Formula  Case  Theory  Remark  Result
free-standing Hf₀.₅Zr₀.₅O₂ slab (parent phase: monoclinic P21/c, orientation: (011), cation layers: 7)  alternating Hf and Zr planes, bare surfaces  r2SCAN+rVV10  not checked against measurements  separation of cation layers 1 and 2 (layer 1 at the face with the higher vacuum level) 2.027 angstrom; separation of cation layers 2 and 3 (layer 1 at the face with the higher vacuum level) 1.565 angstrom; separation of cation layers 3 and 4 (layer 1 at the face with the higher vacuum level) 2.156 angstrom; separation of cation layers 4 and 5 (layer 1 at the face with the higher vacuum level) 1.500 angstrom; separation of cation layers 5 and 6 (layer 1 at the face with the higher vacuum level) 2.260 angstrom; separation of cation layers 6 and 7 (layer 1 at the face with the higher vacuum level) 1.284 angstrom
Rh substituting for one Si atom at a depth of 2.5 Å in Si-terminated tetragonal MoSi₂(112)  -  BEEF-vdW on rescaled rev-vdW-DF2 geometries  the same calculation in rev-vdW-DF2 missed its lab check on pure metals  Rh_Si defect formation energy with chemical potentials from solid Rh and solid Si 1.57 eV; solute segregation energy (zero at the corresponding site 4.4 Å deep, negative where this site is more stable) -0.79 eV
a 2-atom Mo cluster on α-cristobalite SiO2(101) with 2.4 OSiMe3 and 2.4 OH per nm²  unreacted with the surface  r2SCAN+rVV10  this method missed its lab check; an atom lies within the surface; may include a change of the surface itself; rests on an intact structure that is metastable against reacting with the surface  energy of the heaped or upright form less the flat-lying form -0.12 eV
glassy InGaZnO₄  O atom (bonded to 1 In, 1 Ga and 1 Zn; 2.76 Å from the defect) at an O vacancy holding one H (charge -1; as H on metal; the missing O was bonded to 1 Ga and 2 Zn; nearest metals Ga at 1.7 Å, Zn at 1.9 Å, Zn at 2.1 Å, Ga at 3.2 Å and Ga at 3.6 Å)  DFT (r2SCAN)  such values missed their lab check; a learned potential made the glass; it may ionize in a larger cell; metals trap two of the electrons, and in HSE06 such forms are almost never as stable as charge +1  oxygen-17 quadrupolar coupling C_Q 5.16 MHz; EFG tensor asymmetry 0.26
single Rh atom on suspended single-layer GaSe with one V_Se in the top face  relaxed adsorption geometry, approach from above  r2SCAN+rVV10  -  net atomic charge of Rh from Bader analysis -0.46 e; Hirshfeld-partitioned spin magnetization on Rh 0.58 μ_B; net spin magnetization 1 μ_B; shortest Rh-Ga distance 2.37 angstrom
added Pb atom in organosilicate glass (SiCOH), methyl-to-silicon ratio 2:3  q = +2, midgap Fermi level, mean over the most stable site in each supercell  PBEsol on r2SCAN geometries  not checked against measurements; the glass is a bond-switching model  solution energy relative to bulk Pb 3.19 eV; solution energy relative to a free Pb atom -0.15 eV
an extra C atom in amorphous TaN  mean over cells, no tunneling  PBEsol + harmonic transition-state theory on rescaled r2SCAN geometries and vibrations  not checked against measurements; a most stable site has a host atom moved to another place, and a lower one may have been missed; leaves out a cell with no converged saddle; for H in metallic glasses such barriers are mostly above the measured ones; a learned potential made the glass; may be off by several orders of magnitude  log10 of the diffusion coefficient in m²/s at 25 °C -67.3; log10 of the diffusion coefficient in m²/s at 100 °C -55.1; log10 of the diffusion coefficient in m²/s at 400 °C -33.4
Si(111), with one H on each top Si atom  etch step (*Si)GeHF2 + HCl(g) → *SiH + GeHClF2(g) (HCl breaking the last Ge-Si back bond), 1.15 nm² cell  r2SCAN+rVV10  -  barrier ZPE correction (referenced to the adsorbed initial state) -0.08 eV; vibrational zero-point correction to the saddle-point energy relative to the infinitely separated reactants -0.03 eV; ΔZPE_ads (before reaction) 0.04 eV; zero-point correction ΔE_ZPE to the energy of reaction from isolated reactants to isolated products 0.05 eV